MgAl in R-3m, rhombohedral, (11-20) facet, d_slab = 9.2 Å by r²SCAN -> density of states within about 0.2 eV of the Fermi energy 0.373 states/eV per atom
LiNiO2 in I41/amd, tetragonal, (001) facet, d_slab = 8.3 Å by GGA-PBEsol (remark: doubtful: it includes the strain energy of another functional's geometry) -> specific surface energy 1.48 J/m2
Pt3NiS4 in Pmmm, orthorhombic by GGA-PBE -> V/N 18.3 Å^3/atom
wurtzite CdS in P63mc, (11-20) surface, 6.2 Å film by GGA-PBEsol -> mean nearest-neighbour distance 2.471 Å, slab thickness between the outermost nuclei 4.397 Å, shortest nearest-neighbor distance 2.441 Å
In2AsSb in P3m1, trigonal, (11-20) facet, d_slab = 8.9 Å by r²SCAN -> mean nearest-neighbour distance 2.673 Å, slab thickness between the outermost nuclei 7.609 Å, shortest nearest-neighbor distance 2.601 Å
Sc3In4GaBAl3N12 in P3, trigonal by r2SCAN+D3(BJ)-ATM -> ΔH_f -0.95 eV atom⁻¹
Sr3Sn2O7 in Cmcm, orthorhombic by BLYP -> ΔH_f -2.47 eV atom⁻¹
TiAu2 in I4/mmm, tetragonal, Ta atom occupying a Ti lattice site, doped with 11.1% tantalum by GGA-PBEsol -> density of states within about 0.4 eV of the Fermi energy 0.654 states/eV per atom, near-E_F spin polarization 19.22 %, M_tot per cell 2.5 Bohr magnetons, largest local spin magnetic moment μ_spin 0.311 Bohr magnetons
BN in P-6m2, hexagonal, free-standing 2D crystal, 4-layer stack by LDA (remark: doubtful) -> electron affinity 1.97 eV; vs experiment: BN (cubic, F-43m): electron affinity = -0.3 eV
Sn2SSe in Amm2, orthorhombic by rev-vdW-DF2 -> V/N 25.5 Å^3/atom
NbReSi4 in C2/m by GGA-PBE -> density of states within about 0.2 eV of the Fermi energy 0.192 states/eV per atom
L10 TiAl by GGA-PBEsol -> density of states within about 0.2 eV of the Fermi energy 0.931 states/eV per atom, mean Fermi velocity ⟨v_F⟩ 3.606 10⁵ m/s
W2CSi in P-6m2, hexagonal by r²SCAN -> ΔH_f 0.02 eV atom⁻¹
WMoTe4 in P-6m2, hexagonal, neutral Te self-interstitial, (0001) biaxial strain ε = -1.5%, 24-atom cell, relative to the pure elements by rev-vdW-DF2 -> formation enthalpy 4.19 eV
ScInAlGaO6 in Cm, monoclinic by SevenNet-l3i5 (machine-learned potential) -> isotropic aggregate V_S 3.619 km s⁻¹, θ_D from elastic constants 523.4 K
WMo2S2Se4, neutral missing Mo atom (next to 6 Se) in a sheet, cell size N_atoms = 27 by GGA-PBE (remark: doubtful: the moment doesn't fit the electron count, so bands are partly filled on this k-mesh) -> M_tot per cell 1.794 Bohr magnetons, largest local spin magnetic moment μ_spin 0.209 Bohr magnetons